First-principles data

Task: estimate the PBEsol result for ordered PbS0.4Se0.6 (I4/mmm, #139).
Answer: E_f -0.54 eV per atom

Task: estimate the r2SCAN result for TlSe-type In0.5Ga0.5Se.
Answer: E_f -0.63 eV per atom

Task: estimate the PBEsol result for AuAlS2 (I-42d).
Answer: E_f -0.60 eV per atom

Task: estimate the SevenNet-l3i5 (machine-learned potential) result for Cs2TaOBrCl4 (I4mm, #107).
Answer: E_f -1.88 eV per atom

Task: estimate the PBEsol result for CdHg2BeTe4 (I-4, #82).
Answer: E_f -0.24 eV per atom

Q: What does PBEsol give for ordered ZnS0.6Se0.4 (C2, #5)?
A: The E_f is -0.76 eV per atom.

Task: estimate the AM05 result for Au2CuAl (P4/mmm, #123).
Answer: E_f -0.27 eV per atom

Task: estimate the HSE06 result for LiCuInAlTe2S2 (P1, #1).
Answer: E_f -0.80 eV per atom

Q: What does HSE06 give for ordered In1.5Al0.5O3 (R-3, #148)?
A: The E_f is -1.99 eV per atom.

Task: estimate the HSE06 result for In2Ga2N3As (P3m1, #156).
Answer: E_f -0.06 eV per atom

Task: estimate the HSE06 result for Tl2HgTe2 (P2_1/m, #11) (remark: doubtful: it includes the strain energy of another functional's geometry).
Answer: E_f -0.13 eV per atom

Q: What does PBEsol give for ordered Ge0.75Si0.25 (P3m1, #156)?
A: The E_f is 0.02 eV per atom.

Task: estimate the LDA result for Au2GeSSe2 (Cmc2_1, #36) (remark: doubtful: it relaxed to a cell whose proportions differ from the given one's by over 8%).
Answer: E_f -0.07 eV per atom

Q: What does HSE06 give for Li3PS4 (I-42m) (remark: doubtful: it includes the strain energy of another functional's geometry)?
A: The E_f is -1.04 eV per atom.

Task: estimate the PET-OMat-S (machine-learned potential) result for YTiB4 (P6/mmm, #191).
Answer: E_f -0.79 eV per atom

Task: estimate the r2SCAN result for CsRbPbBrI3 (Imm2, #44).
Answer: E_f -1.52 eV per atom